Within HSE06 ΔSCF on r²SCAN geometries, Be on In's site next to Sn on In's site in zinc-blende InP (F-43m) (charge 0, atom: Be with 4 P at 2.23 to 2.30 Å, part of the defect) (remark: such values missed their lab check, which had only other elements; one k-point can split like atoms by about 0.3 eV) is found to have a core-level Be 1s binding-energy shift (relative to Be on In's site at charge -1) of 0.33 eV.

Within HSE06 ΔSCF on r²SCAN geometries, a complex of Be at the Ga position and a N vacancy in α-gallium nitride (charge +2, atom: Be with 3 N at 1.69 to 1.70 Å, part of the defect) (remark: such values missed their lab check, which had only other elements) is found to have a core-level Be 1s binding-energy shift (relative to Be on Ga's site at charge -1) of 1.33 eV.

Within HSE06 ΔSCF on r²SCAN geometries, a complex of Be at the Si position and Cl at the C position in 4H-silicon carbide (4H polytype, charge +1, on the C site with 4 Si at 1.89 Å and the Si site with 4 C at 1.89 to 1.90 Å, atom: Be with 3 C at 1.80 to 1.81 Å and 1 Cl at 2.25 Å, part of the defect) (remark: such values missed their lab check, which had only other elements) is found to have a core-level Be 1s binding-energy shift (relative to Be on Si's site at charge -2) of 1.84 eV.

Be on C's site next to interstitial H in C (Fd-3m) (charge -1, atom: Be with 1 H at 1.22 Å and 4 C at 1.59 to 1.87 Å, part of the defect) was studied in HSE06 ΔSCF on r²SCAN geometries (remark: such values missed their lab check, which had only other elements; one k-point can split like atoms by about 0.3 eV), where its core-level Be 1s binding-energy shift (relative to Be on C's site at charge -2) equals 2.69 eV.

A complex of Be at the B position and Si at the B position in h-boron nitride (P63/mmc) (at the measured lattice, charge 0, atom: Be with 3 N at 1.54 to 1.56 Å, part of the defect) was studied in r²SCAN ΔSCF (remark: such values missed their lab check, which had only other elements), where its core-level Be 1s binding-energy shift (relative to Be on B's site at charge -1) equals 1.20 eV.

F on O's site in wurtzite BeO (P63mc) (charge -1, atom: Be with 3 O at 1.65 to 1.67 Å and 3 Be at 2.06 to 2.17 Å, 2.8 Å from the defect) was studied in PBEsol ΔSCF on r²SCAN geometries (remark: such values missed their lab check, which had only other elements), where its core-level Be 1s binding-energy shift (relative to the perfect crystal) equals -1.96 eV.

Within r²SCAN ΔSCF, Be on Al's site next to Ga on Al's site in wurtzite AlN (P63mc) (charge -1, atom: Be with 4 N at 1.82 to 1.84 Å, part of the defect) (remark: such values missed their lab check, which had only other elements) is found to have a core-level Be 1s binding-energy shift (relative to Be on Al's site at charge -1) of -0.03 eV.